Simulation summary

ruthenium monosilicide (Pm$\bar{3}$m), iodine diffusing interstitially, between jumps I replaces a lattice Si and forces it out, taken at the rate-limiting saddle for 3D migration, where I adjoins 6 Si and 6 Ru and host Si lies off the regular sites | DFT-r2SCAN | nearest I–Si separation: 2.44 Å | nearest I–Ru separation: 2.44 Å | off-center displacement of I from the vacancy at the nearest ideal Si site: 0.48 Å